crystal, space group, case, method, remark, result
uncovered (110) face of tantalum, -, "C atom (bonded to 3 H and Si; one of 3 alike) of intact adsorbed SiMe3Cl, surface coverage 0.81 nm⁻²", r2SCAN ΔSCF on r2SCAN+rVV10 geometries, "not checked against measurements; at best metastable, as a reacted form is lower", "initial-state part of the C 1s shift (relative to C bonded to 3 H and Si in gaseous SiMe3Cl, after adding the adsorbate-free surface's work function) 1.74 eV"
zinc-blende CdTe, F-43m, Ir on Cd's site, r2SCAN+rVV10 with HSE06 band edges, -, lowest stable charge -1 e
freestanding anatase (I41/amd) TiO2 (101) slab with 6 cation layers, -, "2×1 surface cell, unpassivated surfaces, 2 Sc_Ti and 1 V_O per 39 Å² supercell, dopants in the central layers of the slab", r2SCAN+rVV10, not checked against measurements, mean effective coordination number of Sc 5.95; mean bond length of Sc 2.074 Å; mean Bader charge of Sc 2.11 e; shortest distance from Sc to Sc 3.93 Å; shortest distance from Sc to O vacancy 3.87 Å; mean change in the bond vectors far from the dopants 0.04 Å
"Ge(111), with one H on each top Ge atom", -, "band of the Ge-H stretch of GeH bonded to three Ge (4 modes per cell) at the reacting site after the step Ge-H* + MoO2Cl2 → Ge-MoO2Cl* + HCl, 1.2 nm² cell", rev-vdW-DF2, the product may have lower forms, harmonic wavenumber (intensity-weighted mean) 1981 cm-1
monoclinic HfO2, P21/c, "Ba on Hf's site next to W on Hf's site, charge -2, spin 1, about C1 symmetry, nucleus: O with 2 Hf at 2.05 to 2.07 Å and 1 W at 2.08 Å, 2.08 Å from the atom with the most spin", DD-PBE0 on HSE06 geometries, -, isotropic ¹⁷O hyperfine coupling a 2.65 MHz; axial ¹⁷O hyperfine coupling b (A∥ = a + 2b) 2.21 MHz; quadrupole coupling eQVzz/h of ¹⁷O -3.15 MHz; net spin on the atom (in its Voronoi cell) 0.071 electrons
aqueous-phase scission of the silicon–oxygen bond in Si(OSiH3)F2-OSiH3 (a molecular model for SiO2) by HF, -, "explicit solvation by 2 further H2O, 1 mol dm⁻³ etchant, by an associative mechanism", ωB97M-V/C-PCM//B3LYP-D4, this method missed its lab check, "Gibbs energy of the third transition state relative to the separated reactants (Si-O breaks, 25 °C) 45.3 kJ/mol; Gibbs energy of the product complex relative to the separated reactants (25 °C) 35.4 kJ/mol"
free-standing rutile (P42/mnm) GeO2(110) slab with 4 cation layers, -, "2×1 slab model with a 36 Å² cross section, 2 HF added to each of its two faces", one-shot HSE06 on r2SCAN+rVV10 orbitals and geometries, this method missed its lab check; sensitive to the arrangement of H; the k-mesh can miss a band edge, "ionisation energy (from the bulk band edge, mean of both faces) 9.05 eV"
columbium carbide, Fm-3m, "vacancy-assisted Bi migration, C-site substitutional–vacancy pair, vacancy also on the C site", PBEsol on r2SCAN geometries, not checked against measurements; the ideal crystal is unstable in this method, solute-vacancy binding energy (positive if they attract) 0.05 eV
(2×1)-reconstructed Si(100) surface with each dimer atom capped by a single H, -, "band of the bend of SiH bonded to three Si (8 modes per cell) at the reacting site after the step Si-H* + Ru(EtCp)(dmpd) → Si-Ru(EtCp)* + Hdmpd (dmpd = 2,4-dimethylpentadienyl), cell covering 1.2 square nanometres", GGA-PBEsol, "not checked against measurements; the product may have lower forms; rough, from few k-points", "infrared intensity (per cell, summed over both in-plane directions) 2200 km/mol"
reaction MoH2Cp2* → MoHCp2* + H* on Mo(110) precovered with 1.7 (Cp) per nm², -, 1.75 nm² of surface per periodic cell, harmonic transition-state theory on r2SCAN+rVV10//rev-vdW-DF2, "the same calculation in rev-vdW-DF2 missed its lab check on clean surfaces' barriers; an adsorbate's ring lies on the surface, and has nearly left its metal; may be too fast, as any rise to the separated fragments isn't counted", log10 of the forward rate constant in s⁻¹ (200 °C) 11.0; log10 of the forward rate constant in s⁻¹ (300 °C) 11.4; log10 of the forward rate constant in s⁻¹ (400 °C) 11.7
non-crystalline In-Ga oxide of metal composition In:Ga = 2:1, -, "In atom (bonded to 5 O; 3.15 Å from the defect) at an O vacancy (charge +2; the missing O was bonded to 2 In and 1 Ga; nearest metals In at 2.2 Å, In at 2.2 Å, Ga at 2.9 Å, In at 3.1 Å and Ga at 3.2 Å)", r²SCAN, "such values missed their lab check, which had only other elements; a learned potential made the glass", quadrupole coupling C_Q of ¹¹⁵In 132 MHz; field-gradient asymmetry η 0.66
amorphous In2O3, -, "In atom (bonded to 5 O; 3.64 Å from the defect) at interstitial H (charge -1; as a hydroxyl; nearest metals In at 2.5 Å, In at 2.6 Å, In at 2.7 Å, In at 2.8 Å and In at 2.9 Å)", LAK on r2SCAN geometries, "such values missed their lab check, which had only other elements; a learned potential made the glass; it may ionize in a larger cell; metals trap two of the electrons, and in HSE06 such forms are almost never as stable as charge +1; includes a lasting rearrangement of the glass; the sign means little, as η is near 1", quadrupole coupling C_Q of ¹¹⁵In -188 MHz
amorphous In-Zn oxide (In:Zn = 5:1), -, "In atom (bonded to 5 O; 2.05 Å from the defect) at an O vacancy (charge +2; the missing O was bonded to 3 In; nearest metals In at 1.9 Å, In at 2.0 Å, In at 2.2 Å, In at 3.7 Å and In at 3.9 Å)", HSE06 on r2SCAN geometries, "such values missed their lab check, which had only other elements; a learned potential made the glass", quadrupole coupling C_Q of ¹¹⁵In -376 MHz
one Cd adatom on unsupported graphene with a divacancy whose 4 edge carbons are replaced in alternation by N and O, -, -, HSE06+rVV10 on r2SCAN+rVV10 geometries, the same calculation in r2SCAN+rVV10 missed its lab check; may not be converged, "binding energy (at its deepest site, against the free atom, positive if bound) 0.06 eV; energy relative to the free atom (at the transition state for passing through) 1.13 eV; energy relative to an adatom on the pristine sheet (at its deepest site) 0.12 eV; energy relative to an adatom on the pristine sheet (at the transition state for passing through) 1.30 eV"
gaseous Se(OH)(OtBu), -, name: (tert-butoxo)(hydroxo)selenium, ωB97M-V//ωB97X-D3(BJ), -, Se 4p share of the orbital emptied by vertical ionization 81 %; O 2p share of the orbital emptied by vertical ionization 12 %; root-mean-square radius of the orbital emptied by vertical ionization 1.6 Å
H-terminated 4H-SiC(000-1) (one H per top C atom) after adsorption of 6.1 O per nm², -, "reaction O(g) → O(surface), simulation cell with a 0.98 nm² cross-section parallel to the surface", rev-vdW-DF2//r2SCAN+rVV10, "r2SCAN+rVV10 missed its lab check on metals; a rebuilt layer, which a real surface needn't reach; on the hexagonally stacked one of this polytype's two terraces; this coverage is unstable against its neighbours, or a lower structure was missed", mean reaction energy (from zero up to this coverage) -5.43 eV
"vacancy-compensated Y-doped Pca2₁ ZrO2, Y on 12.5% of cation sites and vacancies on 3.12% of O sites", -, "(001) film, 0% biaxial strain, Zr28Y4O62 SQS cell, single domain, axis 1 = long axis, axis 3 ∥ P (fluorite reference)", r2SCAN+rVV10, not checked against measurements; a more distorted form of the stress-free polar phase is lower, elastic constant C44 71 GPa; elastic constant C55 68 GPa; elastic constant C66 99 GPa
layer-ordered wurtzite AlN with dopants filling adjoining basal planes in succession (Mg on 25% and Hf on 25% of all cation sites), -, "variable-cell relaxation to zero stress, Al24Mg12Hf12N48 supercell", r²SCAN, -, longitudinal sound speed along c at open circuit 7.04 km/s
a-Ni36Al24N40, -, "quenched from the melt, started from a ferromagnetic spin configuration", LDA on PBEsol geometries, "some light atoms bonded to each other; its elements have begun to separate, so it may depend on the cell's size; not fully relaxed; a learned potential made the glass", mean size of an atom's magnetic moment 0.01 μB; largest size of an atom's magnetic moment 0.30 μB
polar o-HfO2 co-doped with cation-site Gd (12.5%) and anion-site F (6.25%), -, "cell and ions relaxed to zero stress, single Hf28Gd4O60F4 SQS cell", r2SCAN+rVV10, -, density 10.118 g/cm³; effective polar phonon frequency 298 cm-1
GaN(10-10) (clean surface), -, "C atom (bonded to H, 2 C and Co; one of 5 alike) of intact adsorbed CoCp(CO)2, surface coverage 1.01 nm⁻²", r2SCAN+rVV10, -, bond length C-H 1.08 Å; shortest bond length C-C 1.42 Å; longest bond length C-C 1.43 Å; bond length C-Co 2.09 Å; height above the adsorbate-free surface's top heavy atom 3.8 Å
β-gallium sesquioxide, -, "Li incorporated on the Ga sublattice paired with a vacancy on the O sublattice, with the Ga site 4-coordinated by O (⟨d⟩ = 1.84 Å) and the O site 3-coordinated by Ga (⟨d⟩ = 1.91 Å), net spin moment 2 μ_B at q = +2, 1 μ_B at q = +1", HSE, "the carrier changes its orbital on the way; from an extrapolated curve; such barriers missed their lab check, and real ones can be far lower", Marcus capture barrier (electron capture at charge +2) 1.17 eV
tantalum substituted for aluminum at the coincidence interface of NiAl(110) and oxygen-terminated alpha-quartz SiO2(0001), -, "most compressed Al site substituted (one solute per 1.74 nm²), 15:8 commensurate cells, misorientation 30°, SiO2 strains 2.9% and 0.8%", r²SCAN, "not checked against measurements; an idealized interface, with no sites tried inside the SiO2; the partner has distorted", segregation energy from a substitutional site in bulk NiAl (negative if bound) -0.03 eV
adsorbed I atom on the Si-terminated Mo3Si(110) surface precovered with 3.7 PF3/nm², -, 1.35 nm² of surface per periodic cell, RPBE//rev-vdW-DF2, the same calculation in rev-vdW-DF2 missed its lab check on clean surfaces, adsorption energy (negative if bound) -1.64 eV; change in adsorption energy from the clean surface (positive if weaker) 0.38 eV